First-principles data

pristine W(110), reaction HfI4 → HfI3* + I* at a full inhibitor layer of trimethoxy(propyl)silane (bound by Si(nPr)(OMe)3 → SiC5H13O2* + CH2O* + ½ H2; 2.0 per nm²), 1.48 nm² surface unit cell, gas-phase pressure of 10 Pa by transition-state theory on rev-vdW-DF2//r2SCAN+rVV10 (remark: not checked against measurements; from a constrained structure, not a true saddle; the inhibitors move aside, over an unknown barrier; the product can fall back, so it assumes a further step that takes 1 s; with estimated vibrations) => log10 of the net rate per site in s⁻¹, ignoring competing reactions (150 °C) -3.7, log10 of the net rate per site in s⁻¹, ignoring competing reactions (250 °C) -5.7, log10 of the net rate per site in s⁻¹, ignoring competing reactions (350 °C) -7.1
*PF₃ → *PF₂ + *F on the Al/Ir-terminated IrAl(110) facet by harmonic transition-state theory on optB88-vdW//rev-vdW-DF2 (remark: the same calculation in rev-vdW-DF2 missed its lab check on barriers; no saddle, as the path falls straight to the products) => log10 of the forward rate constant in s⁻¹ (200 °C) 11.0, log10 of the forward rate constant in s⁻¹ (300 °C) 11.3, log10 of the forward rate constant in s⁻¹ (400 °C) 11.5, log10 of the backward rate constant in s⁻¹ (300 °C, per site at unit coverages) 9.3, log10 of the reaction probability per collision from the gas (300 °C) 0.0